{"compound": "CsDyCdTe₃", "space_group": "Cmcm, no. 63", "method": "Boltzmann equation in r2SCAN+rVV10", "share of the lattice thermal conductivity that is tunnelling between modes in r2SCAN with dispersion forces at 300 K [%]": 6.85, "ratio of the best direction's lattice thermal conductivity to the worst's at 300 K by the Boltzmann equation in r2SCAN": 3.48, "lattice thermal conductivity in its worst direction at 300 K by the Boltzmann equation in r2SCAN [W/(m K)]": 0.46, "mean width of the phonons, as a share of their frequency, in r2SCAN with dispersion forces at 300 K [%]": 2.1, "mean lattice thermal conductivity at 300 K by the Boltzmann equation in r2SCAN [W/(m K)]": 1.06}